compound, space group, method, difference between the lowest direct and fundamental band gaps (E_dir − Eg) in DD-r2SCANH [eV]
NbNaO2, P63/mmc, DD-r2SCANH with spin-orbit coupling, 0.07
ilmenite-type zinc metagermanate, -, DD-r2SCANH with spin-orbit coupling, 0.19
Ga2La2SrO7, I4/mmm, DD-r2SCANH with spin-orbit coupling, 0.26
zinc phosphorus trisulfide (Zn2P2S6), C2/m, DD-r2SCANH with spin-orbit coupling, 0.32
zinc telluride (ZnTe), P6422, DD-r2SCANH with spin-orbit coupling, 0.03
defect chalcopyrite CdAl2Se4, I-4, DD-r2SCANH with spin-orbit coupling, 0.00
Mg(ClO4)2·4H2O, C2/m, DD-r2SCANH, 0.12
CsHP2O6, C2, DD-r2SCANH with spin-orbit coupling, 0.00
calcium indium sulfide (CaIn2S4), R-3m, DD-r2SCANH with spin-orbit coupling, 0.00
AgPa(BO3)2, R-3, DD-r2SCANH with spin-orbit coupling, 0.06
LiRbSi2O5, P21, DD-r2SCANH with spin-orbit coupling, 0.08
CoLuTeO6, P312, DD-r2SCANH with spin-orbit coupling, 0.10
perovskite strontium hafnium sulfide, Pnma, DD-r2SCANH with spin-orbit coupling, 0.00
Th2AsON, Cmme, DD-r2SCANH with spin-orbit coupling, 0.00
AgBr2, P-1, DD-r2SCANH with spin-orbit coupling, 0.05
NaH2BS3O12, C2, DD-r2SCANH, 0.00
ilmenite-type TiSnO3, R-3, DD-r2SCANH with spin-orbit coupling, 0.40
AgLi4I5, I-4, DD-r2SCANH with spin-orbit coupling, 0.00
Bi2Au3K3, R-3m, DD-r2SCANH with spin-orbit coupling, 0.00
HfB2O5, I41/amd, DD-r2SCANH with spin-orbit coupling, 0.00
VTaCu6S8, F-43m, DD-r2SCANH with spin-orbit coupling, 0.20
SnPbO2, Pc, DD-r2SCANH with spin-orbit coupling, 0.74
SnAu2BaS4, C2221, DD-r2SCANH with spin-orbit coupling, 0.39
LuAP (LuAlO3), P63/mmc, DD-r2SCANH with spin-orbit coupling, 0.38